DFT results

a collision-limit estimate on r2SCAN-D4//PBE0-D3(BJ) gives the gas-phase reaction GeMeF3 → GeMeF2 + F (remark: not checked against measurements) a log10 of the upper-bound first-order rate constant (s⁻¹) in the high-pressure limit at 200 °C of -40.5, a log10 of the upper-bound first-order rate constant (s⁻¹) in the high-pressure limit at 300 °C of -30.3 and a log10 of the upper-bound first-order rate constant (s⁻¹) in the high-pressure limit at 400 °C of -23.1.
a collision-limit estimate on ωB97M-V//PBE0-D3(BJ) gives the gas-phase reaction AgCl(PEt3) → AgCl + PEt3 (remark: not checked against measurements) a log10 of the upper-bound first-order rate constant (s⁻¹) in the high-pressure limit at 200 °C of -1.7, a log10 of the upper-bound first-order rate constant (s⁻¹) in the high-pressure limit at 300 °C of 1.8 and a log10 of the upper-bound first-order rate constant (s⁻¹) in the high-pressure limit at 400 °C of 4.2.
a collision-limit estimate on CCSD(T)//PBE0-D3(BJ) predicts that the gas-phase reaction Al(MeCp)3 → Al(MeCp)2 + MeCp (remark: not checked against measurements) has a log10 of the upper-bound first-order rate constant (s⁻¹) in the high-pressure limit at 200 °C of -8.5, a log10 of the upper-bound first-order rate constant (s⁻¹) in the high-pressure limit at 300 °C of -3.4 and a log10 of the upper-bound first-order rate constant (s⁻¹) in the high-pressure limit at 400 °C of 0.3.
a collision-limit estimate on PBE0-D3(BJ) gives the gas-phase reaction CdEt → Cd + Et (remark: not checked against measurements) a log10 of the upper-bound first-order rate constant (s⁻¹) in the high-pressure limit at 200 °C of 12.5 and a log10 of the upper-bound first-order rate constant (s⁻¹) in the high-pressure limit at 300 °C of 13.0.
a collision-limit estimate on ωB97M(2)//PBE0-D3(BJ) predicts that the gas-phase reaction Pt(CO)3(SMe2) → Pt(CO)3 + Me2S (remark: not checked against measurements) has a log10 of the upper-bound first-order rate constant (s⁻¹) in the high-pressure limit at 200 °C of 12.3.
a collision-limit estimate on ωB97M-V//PBE0-D3(BJ) predicts that the gas-phase reaction SnCl3(OAc) → SnCl3 + OAc (remark: not checked against measurements) has a log10 of the upper-bound first-order rate constant (s⁻¹) in the high-pressure limit at 200 °C of -19.9, a log10 of the upper-bound first-order rate constant (s⁻¹) in the high-pressure limit at 300 °C of -13.0 and a log10 of the upper-bound first-order rate constant (s⁻¹) in the high-pressure limit at 400 °C of -8.1.
a collision-limit estimate on ωB97M(2)//PBE0-D3(BJ) gives the gas-phase reaction AlCl → Al + Cl (remark: not checked against measurements) a log10 of the upper-bound first-order rate constant (s⁻¹) in the high-pressure limit at 200 °C of -40.8, a log10 of the upper-bound first-order rate constant (s⁻¹) in the high-pressure limit at 300 °C of -31.0 and a log10 of the upper-bound first-order rate constant (s⁻¹) in the high-pressure limit at 400 °C of -24.1.
a collision-limit estimate on r2SCAN-D4//PBE0-D3(BJ) gives the gas-phase reaction GeMe3(tBu) → GeMe3 + tBu (remark: not checked against measurements) a log10 of the upper-bound first-order rate constant (s⁻¹) in the high-pressure limit at 200 °C of -8.8, a log10 of the upper-bound first-order rate constant (s⁻¹) in the high-pressure limit at 300 °C of -3.7 and a log10 of the upper-bound first-order rate constant (s⁻¹) in the high-pressure limit at 400 °C of -0.2.
a collision-limit estimate on PBE0-D3(BJ) predicts that the gas-phase reaction Mo(C4H6)(CO)4 → Mo(C4H6)(CO)3 + CO (C4H6: butadiene) (remark: not checked against measurements) has a log10 of the upper-bound first-order rate constant (s⁻¹) in the high-pressure limit at 200 °C of 2.6, a log10 of the upper-bound first-order rate constant (s⁻¹) in the high-pressure limit at 300 °C of 5.3 and a log10 of the upper-bound first-order rate constant (s⁻¹) in the high-pressure limit at 400 °C of 7.1.
a collision-limit estimate on ωB97M-V//PBE0-D3(BJ) predicts that the gas-phase reaction YI2 → YI + I (remark: not checked against measurements) has a log10 of the upper-bound first-order rate constant (s⁻¹) in the high-pressure limit at 200 °C of -21.4, a log10 of the upper-bound first-order rate constant (s⁻¹) in the high-pressure limit at 300 °C of -15.1 and a log10 of the upper-bound first-order rate constant (s⁻¹) in the high-pressure limit at 400 °C of -10.6.
a collision-limit estimate on ωB97M(2)//PBE0-D3(BJ) gives the gas-phase reaction Ti(tBu)4 → Ti(tBu)3 + tBu (remark: not checked against measurements) a log10 of the upper-bound first-order rate constant (s⁻¹) in the high-pressure limit at 200 °C of -1.1, a log10 of the upper-bound first-order rate constant (s⁻¹) in the high-pressure limit at 300 °C of 2.8 and a log10 of the upper-bound first-order rate constant (s⁻¹) in the high-pressure limit at 400 °C of 5.5.
a collision-limit estimate on r2SCAN-D4//PBE0-D3(BJ) predicts that the gas-phase reaction SnCl → Sn + Cl (remark: not checked against measurements; spin-orbit coupling is treated only roughly) has a log10 of the upper-bound first-order rate constant (s⁻¹) in the high-pressure limit at 200 °C of -27.0, a log10 of the upper-bound first-order rate constant (s⁻¹) in the high-pressure limit at 300 °C of -19.8 and a log10 of the upper-bound first-order rate constant (s⁻¹) in the high-pressure limit at 400 °C of -14.8.
a collision-limit estimate on PBE0-D3(BJ) predicts that the gas-phase reaction NBr2 → NBr + Br (remark: not checked against measurements) has a log10 of the upper-bound first-order rate constant (s⁻¹) in the high-pressure limit at 200 °C of -1.6, a log10 of the upper-bound first-order rate constant (s⁻¹) in the high-pressure limit at 300 °C of 1.4 and a log10 of the upper-bound first-order rate constant (s⁻¹) in the high-pressure limit at 400 °C of 3.5.
a collision-limit estimate on ωB97M(2)//PBE0-D3(BJ) gives the gas-phase reaction HfF2(OH)2 → HfF(OH)2 + F (remark: not checked against measurements) a log10 of the upper-bound first-order rate constant (s⁻¹) in the high-pressure limit at 200 °C of -55.9, a log10 of the upper-bound first-order rate constant (s⁻¹) in the high-pressure limit at 300 °C of -43.3 and a log10 of the upper-bound first-order rate constant (s⁻¹) in the high-pressure limit at 400 °C of -34.4.
a collision-limit estimate on ωB97M(2)//PBE0-D3(BJ) predicts that the gas-phase reaction Y(EtCp)3 → Y(EtCp)2 + EtCp (remark: not checked against measurements) has a log10 of the upper-bound first-order rate constant (s⁻¹) in the high-pressure limit at 200 °C of -23.0, a log10 of the upper-bound first-order rate constant (s⁻¹) in the high-pressure limit at 300 °C of -15.3 and a log10 of the upper-bound first-order rate constant (s⁻¹) in the high-pressure limit at 400 °C of -9.9.
a collision-limit estimate on PBE0-D3(BJ) predicts that the gas-phase reaction [AlMe2Et]2 → 2 AlMe2Et (remark: not checked against measurements) has a log10 of the upper-bound first-order rate constant (s⁻¹) in the high-pressure limit at 200 °C of 11.3.
a collision-limit estimate on ωB97M(2)//PBE0-D3(BJ) gives the gas-phase reaction PtCl2(cod) → PtCl2 + cod (cod: 1,5-cyclooctadiene) (remark: not checked against measurements; spin-orbit coupling is treated only roughly) a log10 of the upper-bound first-order rate constant (s⁻¹) in the high-pressure limit at 200 °C of -18.2, a log10 of the upper-bound first-order rate constant (s⁻¹) in the high-pressure limit at 300 °C of -11.7 and a log10 of the upper-bound first-order rate constant (s⁻¹) in the high-pressure limit at 400 °C of -7.1.
a collision-limit estimate on ωB97M-V//PBE0-D3(BJ) predicts that the gas-phase reaction TiCl3(NH2) → TiCl3 + NH2 (remark: not checked against measurements) has a log10 of the upper-bound first-order rate constant (s⁻¹) in the high-pressure limit at 200 °C of -17.0, a log10 of the upper-bound first-order rate constant (s⁻¹) in the high-pressure limit at 300 °C of -11.0 and a log10 of the upper-bound first-order rate constant (s⁻¹) in the high-pressure limit at 400 °C of -6.9.
a collision-limit estimate on CCSD(T)//PBE0-D3(BJ) gives the gas-phase reaction VO(NMe2)3 → VO(NMe2)2 + NMe2 (remark: not checked against measurements) a log10 of the upper-bound first-order rate constant (s⁻¹) in the high-pressure limit at 200 °C of -12.8, a log10 of the upper-bound first-order rate constant (s⁻¹) in the high-pressure limit at 300 °C of -7.1 and a log10 of the upper-bound first-order rate constant (s⁻¹) in the high-pressure limit at 400 °C of -3.1.
a collision-limit estimate on ωB97M-V//PBE0-D3(BJ) predicts that the gas-phase reaction WCl5(NEtMe) → WCl5 + NEtMe (remark: not checked against measurements; unsure, as CCSD(T) disagrees; spin-orbit coupling is treated only roughly) has a log10 of the upper-bound first-order rate constant (s⁻¹) in the high-pressure limit at 200 °C of 0.0, a log10 of the upper-bound first-order rate constant (s⁻¹) in the high-pressure limit at 300 °C of 3.4 and a log10 of the upper-bound first-order rate constant (s⁻¹) in the high-pressure limit at 400 °C of 5.8.
a collision-limit estimate on CCSD(T)//PBE0-D3(BJ) gives the gas-phase reaction Cu(nacnac)(N2) → Cu(nacnac) + N2 (nacnac: N,N'-dimethyl-2,4-pentanediiminato) (remark: not checked against measurements; at the collision or kT/h limit) a log10 of the upper-bound first-order rate constant (s⁻¹) in the high-pressure limit at 400 °C of 13.1.
a collision-limit estimate on PBE0-D3(BJ) predicts that the gas-phase reaction Ni(CO)3(py) → Ni(CO)2(py) + CO (py: pyridine) (remark: not checked against measurements) has a log10 of the upper-bound first-order rate constant (s⁻¹) in the high-pressure limit at 200 °C of 5.3, a log10 of the upper-bound first-order rate constant (s⁻¹) in the high-pressure limit at 300 °C of 7.3 and a log10 of the upper-bound first-order rate constant (s⁻¹) in the high-pressure limit at 400 °C of 8.8.
a collision-limit estimate on r2SCAN-D4//PBE0-D3(BJ) gives the gas-phase reaction TeH(OMe) → TeH + OMe (remark: not checked against measurements; spin-orbit coupling is treated only roughly) a log10 of the upper-bound first-order rate constant (s⁻¹) in the high-pressure limit at 200 °C of -2.9, a log10 of the upper-bound first-order rate constant (s⁻¹) in the high-pressure limit at 300 °C of 0.5 and a log10 of the upper-bound first-order rate constant (s⁻¹) in the high-pressure limit at 400 °C of 2.9.
a collision-limit estimate on ωB97M-V//PBE0-D3(BJ) predicts that the gas-phase reaction SiCl2(NH2Me) → SiCl2 + MeNH2 (remark: not checked against measurements) has a log10 of the upper-bound first-order rate constant (s⁻¹) in the high-pressure limit at 200 °C of 6.3, a log10 of the upper-bound first-order rate constant (s⁻¹) in the high-pressure limit at 300 °C of 8.3 and a log10 of the upper-bound first-order rate constant (s⁻¹) in the high-pressure limit at 400 °C of 9.7.
a collision-limit estimate on r2SCAN-D4//PBE0-D3(BJ) predicts that the gas-phase reaction ScCl2(OH) → ScCl2 + OH (remark: not checked against measurements) has a log10 of the upper-bound first-order rate constant (s⁻¹) in the high-pressure limit at 200 °C of -40.8, a log10 of the upper-bound first-order rate constant (s⁻¹) in the high-pressure limit at 300 °C of -30.7 and a log10 of the upper-bound first-order rate constant (s⁻¹) in the high-pressure limit at 400 °C of -23.6.
a collision-limit estimate on r2SCAN-D4//PBE0-D3(BJ) gives the gas-phase reaction ZnH(NH2) → ZnH + NH2 (remark: not checked against measurements) a log10 of the upper-bound first-order rate constant (s⁻¹) in the high-pressure limit at 200 °C of -20.3, a log10 of the upper-bound first-order rate constant (s⁻¹) in the high-pressure limit at 300 °C of -13.8 and a log10 of the upper-bound first-order rate constant (s⁻¹) in the high-pressure limit at 400 °C of -9.2.
a collision-limit estimate on ωB97M(2)//PBE0-D3(BJ) predicts that the gas-phase reaction AlHMe2 → AlMe2 + H (remark: not checked against measurements) has a log10 of the upper-bound first-order rate constant (s⁻¹) in the high-pressure limit at 200 °C of -23.1, a log10 of the upper-bound first-order rate constant (s⁻¹) in the high-pressure limit at 300 °C of -16.2 and a log10 of the upper-bound first-order rate constant (s⁻¹) in the high-pressure limit at 400 °C of -11.4.
a collision-limit estimate on CCSD(T)//PBE0-D3(BJ) gives the gas-phase reaction AsMe2(NEtMe) → AsMe2 + NEtMe (remark: not checked against measurements) a log10 of the upper-bound first-order rate constant (s⁻¹) in the high-pressure limit at 200 °C of -6.6, a log10 of the upper-bound first-order rate constant (s⁻¹) in the high-pressure limit at 300 °C of -2.0 and a log10 of the upper-bound first-order rate constant (s⁻¹) in the high-pressure limit at 400 °C of 1.2.
a collision-limit estimate on PBE0-D3(BJ) predicts that the gas-phase reaction SnCl3(NH2) → SnCl3 + NH2 (remark: not checked against measurements) has a log10 of the upper-bound first-order rate constant (s⁻¹) in the high-pressure limit at 200 °C of -13.6, a log10 of the upper-bound first-order rate constant (s⁻¹) in the high-pressure limit at 300 °C of -8.1 and a log10 of the upper-bound first-order rate constant (s⁻¹) in the high-pressure limit at 400 °C of -4.3.
a collision-limit estimate on r2SCAN-D4//PBE0-D3(BJ) gives the gas-phase reaction B(SiH3)Cl2 → B(SiH3)Cl + Cl (remark: not checked against measurements) a log10 of the upper-bound first-order rate constant (s⁻¹) in the high-pressure limit at 200 °C of -36.5, a log10 of the upper-bound first-order rate constant (s⁻¹) in the high-pressure limit at 300 °C of -27.3 and a log10 of the upper-bound first-order rate constant (s⁻¹) in the high-pressure limit at 400 °C of -20.8.
a collision-limit estimate on PBE0-D3(BJ) predicts that the gas-phase reaction SnMe2(NMe2)2 → SnMe(NMe2)2 + Me (remark: not checked against measurements) has a log10 of the upper-bound first-order rate constant (s⁻¹) in the high-pressure limit at 200 °C of -10.1, a log10 of the upper-bound first-order rate constant (s⁻¹) in the high-pressure limit at 300 °C of -5.1 and a log10 of the upper-bound first-order rate constant (s⁻¹) in the high-pressure limit at 400 °C of -1.6.
a collision-limit estimate on PBE0-D3(BJ) gives the gas-phase reaction RuH2(PF3)4 → RuH(PF3)4 + H (remark: not checked against measurements) a log10 of the upper-bound first-order rate constant (s⁻¹) in the high-pressure limit at 200 °C of -17.1, a log10 of the upper-bound first-order rate constant (s⁻¹) in the high-pressure limit at 300 °C of -11.2 and a log10 of the upper-bound first-order rate constant (s⁻¹) in the high-pressure limit at 400 °C of -7.1.